Zr2CuSb3 (P-4m2), compare: mixture | PBEsol against the same mixture relaxed again | energy above the competing phase assemblage at the GGA-PBEsol level 69 meV atom⁻¹
hexagonal sodium ferrite (P63/mmc) | r2SCAN+U with the gap of HSE06, with independent particles | 248 nm k value of the film 0.75 | n_film(248 nm) 2.38